AcGaO3 (R-3c) | r2SCAN | D_calc 9.30 g/cm^3 | energy above the convex hull of competing phases -46 meV atom⁻¹ | cohesive energy Ec 5.94 eV atom⁻¹